DFT results

| crystal | space group | case | method | computed band gap [eV] |
|---|---|---|---|---|
| Ti3InN | Pm-3m | +4.5% uniaxial strain along [001] | AM05 | 0.0 |
| Rb5NaO2Te | P4/mmm | - | HISS | 2.2 |